CdZn4Te4Se (space group Imm2), Cd vacancy, in the growth that favours it most by r2SCAN+rVV10 with HSE06 band edges (remark: further charges may be stable) => defect formation enthalpy with the Fermi energy at midgap 0.68 eV
CaP₄O₁₁ (space group #64), Caᵢ defect, at the defect's most favorable μ limit by r2SCAN with HSE06 band edges (remark: further charges may be stable) => defect formation enthalpy with the Fermi energy at midgap 2.63 eV
Ca₂SnO₄ (space group #55), Nd_Ca defect, at the defect's most favorable μ limit by r2SCAN with HSE06 band edges => defect formation enthalpy with the Fermi energy at midgap -0.69 eV
SrMgGe (space group #62), V_Ge defect, at the defect's most favorable μ limit by r2SCAN with HSE06 band edges => defect formation enthalpy with the Fermi energy at midgap 1.28 eV
Mg₃SeS₂ (space group #71), V_Se defect, at the defect's most favorable μ limit by r2SCAN with HSE06 band edges (remark: further charges may be stable) => defect formation enthalpy with the Fermi energy at midgap 0.52 eV
Ba3SnP3 (space group P21/c), N on P's site, site 4e at 0.34 0.03 0.08, in the growth that favours it most by r2SCAN+rVV10 with HSE06 band edges (remark: further charges may be stable) => defect formation enthalpy with the Fermi energy at midgap 1.88 eV
Y₃InO₆ (space group #148), Y_In defect, 3b lattice site, (x, y, z) = (0, 0, 0.5), growth limit where this defect forms most easily by r2SCAN with HSE06 band edges (remark: further charges may be stable; Its formation energy is below zero at every Fermi level, so either the crystal takes up this defect in bulk, or a competing phase that would limit it isn't listed) => defect formation enthalpy with the Fermi energy at midgap -0.12 eV
B1 SrO, Cl_O defect, at the defect's most favorable μ limit by r2SCAN with HSE06 band edges => defect formation enthalpy with the Fermi energy at midgap -0.11 eV
RbTmP4O12 (space group P21/c), Tm vacancy, in the growth that favours it most by r2SCAN with HSE06 band edges (remark: further charges may be stable) => defect formation enthalpy with the Fermi energy at midgap 2.02 eV
In₂Se₃ (space group #44), Hᵢ defect, at the defect's most favorable μ limit by r2SCAN+rVV10 with HSE06 band edges => defect formation enthalpy with the Fermi energy at midgap 0.68 eV
Al₄Sb₃As (space group #215), Sb_As defect, at the defect's most favorable μ limit by r2SCAN+rVV10 with HSE06 band edges (remark: Its formation energy is below zero at every Fermi level, so either the crystal takes up this defect in bulk, or a competing phase that would limit it isn't listed) => defect formation enthalpy with the Fermi energy at midgap -0.15 eV
SrSiO₃ (space group #221), La_Sr defect, at the defect's most favorable μ limit by r2SCAN with HSE06 band edges => defect formation enthalpy with the Fermi energy at midgap -1.15 eV